Calculated properties

HSE06 gives neutral S on the Bi site (S_{Bi}) in ScTl2BiS4 (P2/m, No. 10) (supercell of 32 atoms) a calculated widest gap near the Fermi level of 0.839 eV and a calculated gap between filled and empty levels of 0.000 eV.
HSE06 predicts that a sheet of Sn2O3 (R-3) (1 layer) has a mean electron mass of 0.64 electron masses.